Simulation summary

Compound, Space group, Method, Enthalpy of formation [eV/atom], measured
ilmenite-type lithium niobate, "R-3, rhombohedral", r²SCAN, -2.8, LiNbO3 (R3c): formation enthalpy -1338 kJ/mol
In8CuTc2, "P4/mmm, tetragonal", PBEsol, 0.0, -
InZnNS, "R3m, rhombohedral", r2SCAN+rVV10, -0.5, -
SmPd4Ag4, I4/mmm, r²SCAN, -0.3, -
RbErBeCl6, P3, r2SCAN+rVV10, -2.2, -
Zn2GeSiAs4, I-4, HSE06, -0.2, -
Al3AuMg6, "P63mc, hexagonal", PBEsol, -0.1, -
Ga7ZnMo2, "R-3m, rhombohedral", r²SCAN, -0.1, -
Zn4Cd2Ba, "I4/mmm, tetragonal", r²SCAN, -0.1, -
W2Ta2Na3RbO12, "R-3m, rhombohedral", r²SCAN, -2.6, -
PbSr4O5, "I4, tetragonal", r²SCAN, -2.6, -
Ca3Li4O5, "R-3m, rhombohedral", r²SCAN, -2.6, -
ClO3F, "R3m, rhombohedral", r2SCAN+rVV10, -0.2, -
OsMoB3, "P63mc, hexagonal", r²SCAN, -0.3, -
TaCu2AgTeSe3, "Cm, monoclinic", r²SCAN, -0.5, -
MoCsBr4, "P2/m, monoclinic", r²SCAN, -1.3, -